Calculations on triclinic C₁₁H₂₁AlO₆ [P1̄] with r²SCAN+rVV10 yield an electron band mass of 18.00 m_0.
With r²SCAN+rVV10, we obtain for rhombohedral EuKBr₃ [R3̄] an E above hull of 53 meV per atom, a cohesive energy per atom of 3.71 eV/atom and a mass per unit volume of 3.81 g/cc.
With r2SCAN, we obtain for tetragonal Ga₅LaCa₄ [P4/mmm] a formation enthalpy of -0.51 eV/atom.
With r2SCAN, we obtain for YbBi2O4Cl [P4/mmm] a bulk elastic modulus of 79 GPa.
With r²SCAN+rVV10, we obtain for monoclinic PaCs₂Br₂Cl₄ [C2/m] an average Bader volume of Cs of 37.8 Å^3, an average Bader volume of Pa of 19.8 Å^3, an average Bader volume of Br of 38.4 Å^3 and an average Bader volume of Cl of 33.0 Å^3.
With r²SCAN+rVV10, we obtain for monoclinic Pd₃Ta₄S₁₆ [C2/m] a computed band gap including spin-orbit coupling of 0.00 eV.
With r²SCAN+rVV10, we obtain for triclinic C₁₀H₈AgCuN₅O₈ [P1̄] a formation enthalpy of -0.35 eV/atom.
Calculations on rhombohedral SnCo₃Mg₂ [R3̄m] with r2SCAN yield an optical dielectric constant (real part, 633 nm) of -3.4 and an imaginary part of the dielectric constant at a wavelength of 633 nm of 20.